Calculated properties

At the r²SCAN+rVV10 level, orthorhombic Na₂H(OH) [Pmmn, orthorhombic] shows a net spin moment of 0.0 μB per atom.
At the PBEsol level, rhombohedral Li₉Y [R3̄m, rhombohedral] shows a net spin moment of 0.0 μB per atom.
At the PBEsol level, rhombohedral Sr₂Cu₂Hg [R3̄m, rhombohedral] shows a net spin moment of 0.0 μB per atom.
At the r²SCAN+D4 level, trigonal Ge₃Sb₂Te₅I₂ [P3̄m1, trigonal] shows a net spin moment of 0.0 μB per atom.
At the r2SCAN level, trigonal Nb₆MoGe₃B₈ [P3m1, trigonal] shows a net spin moment of 0.0 μB per atom.
At the r2SCAN level, tetragonal SrMg₂Al₂N₄ [P4/m, tetragonal] shows a net spin moment of 0.0 μB per atom.
At the rev-vdW-DF2 level, monoclinic diantimony tritelluride [C2/m, monoclinic] shows a net spin moment of 0.0 μB per atom.
According to r²SCAN+rVV10, orthorhombic dipotassium trisulfide [Cmc2₁, orthorhombic] has a net spin moment of 0.0 μB per atom.
At the r²SCAN+rVV10 level, monoclinic dimercury sulfate [C2/c, monoclinic] shows a net spin moment of 0.0 μB per atom.
According to r2SCAN, Rb3NaGe4 [Cmcm] has a net spin moment of 0.0 μB per atom.
According to HSE06+D3, Na9H4F5 [P2/m] has a net spin moment of 0.0 μB per atom.
At the r²SCAN+D4 level, NdSBr [P21/c] (remark: 4f moments left out) shows a net spin moment of 0.0 μB per atom.